At the PET-OMat-S (machine-learned potential) level, Co4Ga3Ge (space group P4/mmm) shows an elastic constant C44 of 70.37 GPa, a Poisson's ratio (Hill average) of 0.370, a longitudinal speed of sound in a polycrystal of 5.011 km/s, a transverse speed of sound in a polycrystal of 2.277 km/s and an elastic Debye temperature of 332.8 K.

At the DFT-PBEsol level, Heusler TiRu2Al (space group Fm-3m) shows an elastic constant C44 of 102.1 GPa, a Poisson's ratio (Hill average) of 0.308, a longitudinal speed of sound in a polycrystal of 6.566 km/s, a transverse speed of sound in a polycrystal of 3.458 km/s and an elastic Debye temperature of 481.4 K.

At the SevenNet-l3i5 (machine-learned potential) level, Cs3SbF6 (space group R3) shows an elastic constant C44 of 6.35 GPa, a Poisson's ratio (Hill average) of 0.359, a longitudinal speed of sound in a polycrystal of 2.683 km/s, a transverse speed of sound in a polycrystal of 1.259 km/s and an elastic Debye temperature of 144.9 K.

According to PET-OMat-S+D3(BJ) (machine-learned potential), Cd4MgSeTe4 (space group R3m) has an elastic constant C44 of 9.80 GPa, a Poisson's ratio (Hill average) of 0.369, a longitudinal speed of sound in a polycrystal of 3.267 km/s, a transverse speed of sound in a polycrystal of 1.487 km/s and an elastic Debye temperature of 155.4 K.

According to PET-OMat-S (machine-learned potential), AlCu2Pt2 (space group R-3m) has an elastic constant C44 of 47.23 GPa, a Poisson's ratio (Hill average) of 0.332, a longitudinal speed of sound in a polycrystal of 4.452 km/s, a transverse speed of sound in a polycrystal of 2.233 km/s and an elastic Debye temperature of 309.0 K.

At the PET-MAD-S 1.6 (machine-learned potential) level, Al4GeSb2Se (space group I-42m) shows an elastic constant C44 of 40.09 GPa, a Poisson's ratio (Hill average) of 0.265, a longitudinal speed of sound in a polycrystal of 4.948 km/s, a transverse speed of sound in a polycrystal of 2.799 km/s and an elastic Debye temperature of 310.9 K.

At the MACE-MPA-0 (machine-learned potential) level, ZnCoCr3AlSe8 (space group R3m) (remark: not the ground state) shows an elastic constant C44 of 25.44 GPa, a Poisson's ratio (Hill average) of 0.317, a longitudinal speed of sound in a polycrystal of 4.423 km/s, a transverse speed of sound in a polycrystal of 2.290 km/s and an elastic Debye temperature of 277.4 K.

At the rigid-ion Morse (force field) level, SnTiSr3O7 (space group I4mm) shows an elastic constant C44 of 57.43 GPa, a Poisson's ratio (Hill average) of 0.276, a longitudinal speed of sound in a polycrystal of 6.348 km/s, a transverse speed of sound in a polycrystal of 3.531 km/s and an elastic Debye temperature of 488.2 K.

At the PET-OMat-S (machine-learned potential) level, Al2NiAu (space group P3m1) shows an elastic constant C44 of 48.72 GPa, a Poisson's ratio (Hill average) of 0.375, a longitudinal speed of sound in a polycrystal of 4.380 km/s, a transverse speed of sound in a polycrystal of 1.957 km/s and an elastic Debye temperature of 265.7 K.

According to PET-MAD-S 1.6 (machine-learned potential), Bi4Zr5 (space group P63/mcm) has an elastic constant C44 of 33.41 GPa, a Poisson's ratio (Hill average) of 0.314, a longitudinal speed of sound in a polycrystal of 3.831 km/s, a transverse speed of sound in a polycrystal of 1.993 km/s and an elastic Debye temperature of 230.5 K.

According to PET-OMat-S (machine-learned potential), MnSc6As2 (space group P-62m) has an elastic constant C44 of 57.10 GPa, a Poisson's ratio (Hill average) of 0.255, a longitudinal speed of sound in a polycrystal of 5.385 km/s, a transverse speed of sound in a polycrystal of 3.088 km/s and an elastic Debye temperature of 375.9 K.

At the HISS level, AlFeRuTa (space group F-43m) shows an elastic constant C44 of 191.7 GPa, a Poisson's ratio (Hill average) of 0.219, a longitudinal speed of sound in a polycrystal of 6.666 km/s, a transverse speed of sound in a polycrystal of 3.997 km/s and an elastic Debye temperature of 553.2 K.

According to Stillinger-Weber (force field), HgZnSeTe (space group P3m1) has an elastic constant C44 of 16.48 GPa, a Poisson's ratio (Hill average) of 0.343, a longitudinal speed of sound in a polycrystal of 3.295 km/s, a transverse speed of sound in a polycrystal of 1.612 km/s and an elastic Debye temperature of 177.6 K.

According to MACE-MPA-0 (machine-learned potential), CoFe6 (space group R-3m) has an elastic constant C44 of 90.11 GPa, a Poisson's ratio (Hill average) of 0.292, a longitudinal speed of sound in a polycrystal of 6.659 km/s, a transverse speed of sound in a polycrystal of 3.608 km/s and an elastic Debye temperature of 526.2 K.

According to DFT-r2SCAN, PbIn2O4 (space group Fd-3m) has an elastic constant C44 of 26.74 GPa, a Poisson's ratio (Hill average) of 0.410, a longitudinal speed of sound in a polycrystal of 4.628 km/s, a transverse speed of sound in a polycrystal of 1.810 km/s and an elastic Debye temperature of 246.0 K.

At the N12 level, UNi2Sn (space group Fm-3m) shows an elastic constant C44 of 35.88 GPa, a Poisson's ratio (Hill average) of 0.356, a longitudinal speed of sound in a polycrystal of 4.200 km/s, a transverse speed of sound in a polycrystal of 1.986 km/s and an elastic Debye temperature of 261.5 K.

At the SevenNet-0 (machine-learned potential) level, Al3CuIr3 (space group R3m) shows an elastic constant C44 of 44.50 GPa, a Poisson's ratio (Hill average) of 0.393, a longitudinal speed of sound in a polycrystal of 4.693 km/s, a transverse speed of sound in a polycrystal of 1.974 km/s and an elastic Debye temperature of 272.2 K.

According to PET-OMat-S (machine-learned potential), GaFe2 (space group P-3m1) has an elastic constant C44 of 53.90 GPa, a Poisson's ratio (Hill average) of 0.312, a longitudinal speed of sound in a polycrystal of 5.080 km/s, a transverse speed of sound in a polycrystal of 2.655 km/s and an elastic Debye temperature of 381.0 K.

According to PET-MAD-S 1.6 (machine-learned potential), Mg2CdHf (space group P4/mmm) (in the TiCdMg2 lattice) has an elastic constant C44 of 61.93 GPa and a Poisson's ratio (Hill average) of 0.324.

According to PET-OMat-S (machine-learned potential), Cu3Pt4W (space group I4/mmm) has an elastic constant C44 of 89.28 GPa, a Poisson's ratio (Hill average) of 0.335, a longitudinal speed of sound in a polycrystal of 4.252 km/s, a transverse speed of sound in a polycrystal of 2.118 km/s and an elastic Debye temperature of 291.4 K.

At the PET-OMat-S (machine-learned potential) level, Mg5CdSe6 (space group P3m1) shows an elastic constant C44 of 13.78 GPa, a Poisson's ratio (Hill average) of 0.344, a longitudinal speed of sound in a polycrystal of 4.297 km/s, a transverse speed of sound in a polycrystal of 2.096 km/s and an elastic Debye temperature of 232.4 K.

At the PET-OMAD-S (machine-learned potential) level, AlTlCs2Cl6 (space group P4/mmm) shows an elastic constant C44 of 4.43 GPa, a Poisson's ratio (Hill average) of 0.303, a longitudinal speed of sound in a polycrystal of 2.865 km/s, a transverse speed of sound in a polycrystal of 1.524 km/s and an elastic Debye temperature of 162.1 K.

At the DFT-r2SCAN level, Y2PdAg (space group Fm-3m) shows an elastic constant C44 of 29.29 GPa, a Poisson's ratio (Hill average) of 0.345, a longitudinal speed of sound in a polycrystal of 4.128 km/s, a transverse speed of sound in a polycrystal of 2.008 km/s and an elastic Debye temperature of 237.7 K.

At the DFT-PBEsol level, Al4Ni2PtCo (space group P4mm) shows an elastic constant C44 of 118.5 GPa, a Poisson's ratio (Hill average) of 0.338, a longitudinal speed of sound in a polycrystal of 5.790 km/s, a transverse speed of sound in a polycrystal of 2.863 km/s and an elastic Debye temperature of 414.8 K.

At the PET-MAD-S 1.6 (machine-learned potential) level, Nb8Ru (space group I4/mmm) shows an elastic constant C44 of 32.49 GPa, a Poisson's ratio (Hill average) of 0.359, a longitudinal speed of sound in a polycrystal of 4.541 km/s, a transverse speed of sound in a polycrystal of 2.131 km/s and an elastic Debye temperature of 274.6 K.

At the DFT-PBEsol level, Tb2Ba3O5Cl2 (space group I4/mmm) shows an elastic constant C44 of 22.39 GPa, a largest spin moment on one atom of 5.760 μB, a Poisson's ratio (Hill average) of 0.311, a longitudinal speed of sound in a polycrystal of 4.316 km/s, a transverse speed of sound in a polycrystal of 2.259 km/s and an elastic Debye temperature of 277.4 K.

At the DFT (LDA) level, CdHgSTe (space group P3m1) shows an elastic constant C44 of 11.60 GPa, a Poisson's ratio (Hill average) of 0.373, a longitudinal speed of sound in a polycrystal of 3.243 km/s, a transverse speed of sound in a polycrystal of 1.457 km/s and an elastic Debye temperature of 159.2 K.

According to MACE-MPA-0 (machine-learned potential), TiCuAl2 (space group P4/mmm) (on the lattice of TiPtAl2) has an elastic constant C44 of 73.93 GPa, a Poisson's ratio (Hill average) of 0.299, a longitudinal speed of sound in a polycrystal of 5.817 km/s, a transverse speed of sound in a polycrystal of 3.116 km/s and an elastic Debye temperature of 417.4 K.

At the DFT-HSE06 level, SrMg (space group Pm-3m) shows an elastic constant C44 of 19.03 GPa, a longitudinal speed of sound in a polycrystal of 3.737 km/s, a transverse speed of sound in a polycrystal of 2.135 km/s and an elastic Debye temperature of 211.1 K.

At the PET-MAD-S 1.6+D3(BJ) (machine-learned potential) level, ZnB2C8N8 (space group P-3m1) shows an elastic constant C44 of 11.27 GPa and a Poisson's ratio (Hill average) of 0.279.

According to SevenNet-0 (machine-learned potential), Co5NiCu4 (space group P3m1) has an elastic constant C44 of 34.32 GPa, a Poisson's ratio (Hill average) of 0.371, a longitudinal speed of sound in a polycrystal of 5.068 km/s, a transverse speed of sound in a polycrystal of 2.297 km/s and an elastic Debye temperature of 343.8 K.

According to SevenNet-l3i5 (machine-learned potential), AlIn2ScN4 (space group P4/mmm) has an elastic constant C44 of 101.6 GPa, a Poisson's ratio (Hill average) of 0.279, a longitudinal speed of sound in a polycrystal of 7.084 km/s, a transverse speed of sound in a polycrystal of 3.924 km/s and an elastic Debye temperature of 572.2 K.